First-principles data

Calculations on Ni₇Ge (Fm-3m, #225) with r2SCAN yield a magnetization M of 0.5 Bohr magnetons per atom.